First-principles data

| compound | symmetry | method | remark | highest zone-center phonon frequency [cm⁻¹] |
|---|---|---|---|---|
| Ag2GeS2Te | Cmc21 | HISS | without LO-TO splitting | 426 |